rhombohedral TaBiBa$_{2}$O$_{6}$, ε$_{biax}$ = +2% in the (10-10) plane, all other strains zero; r²SCAN; lowest zone-center optical phonon frequency (negative if imaginary): -37.85 1/cm; average high-frequency dielectric constant: 5.148; n$_{avg}$ (long-wavelength limit, mean over directions): 2.269